Within PBEsol, AsBaK [P6̄2m, No. 189] (cell parameters taken from KBaSb) is found to have a calculated band gap of 0.30 eV. Within HSE06, Sc5AlGaN7 [R3m] (-0.5% biaxial strain in the (0001) plane) is found to have a calculated band gap of 1.23 eV.